Computed values

- CmSi2 (space group #141): r2SCAN meta-GGA spin-orbit-corrected formation energy per atom -0.542 eV per atom, density of states at the Fermi energy including spin-orbit interaction 0.44 per eV per atom
- CmTiO4 (space group #13): r2SCAN meta-GGA spin-orbit-corrected formation energy per atom -3.145 eV per atom, density of states at the Fermi energy including spin-orbit interaction 0.38 per eV per atom
- Ce2CmO6 (space group P-3m1): r2SCAN meta-GGA spin-orbit-corrected formation energy per atom -3.505 eV per atom, density of states at the Fermi energy including spin-orbit interaction 0.18 per eV per atom
- Ba2CmReO6 (space group #225): r2SCAN meta-GGA spin-orbit-corrected formation energy per atom -2.796 eV per atom, density of states at the Fermi energy including spin-orbit interaction 0.35 per eV per atom
- KAgCmTe3 (space group #63): r²SCAN+rVV10 spin-orbit-corrected formation energy per atom -1.014 eV per atom, density of states at the Fermi energy including spin-orbit interaction 0.51 per eV per atom
- CmZnAl3 (space group #107): r2SCAN meta-GGA spin-orbit-corrected formation energy per atom -0.357 eV per atom, density of states at the Fermi energy including spin-orbit interaction 0.34 per eV per atom
- Cm5PS4 (space group #166): r2SCAN meta-GGA spin-orbit-corrected formation energy per atom -2.048 eV per atom, density of states at the Fermi energy including spin-orbit interaction 0.46 per eV per atom
- CmSbS (space group #129): r2SCAN meta-GGA spin-orbit-corrected formation energy per atom -1.529 eV per atom, density of states at the Fermi energy including spin-orbit interaction 0.07 per eV per atom